Cs2SnBrClI2 [C2/m, #12] by PET-OMAD-S+D3(BJ) (machine-learned potential) → energy relative to the composition-weighted average of Cs2SnCl2I2 and Cs2SnBr2I2 in their I4/mmm forms 1.718 meV/atom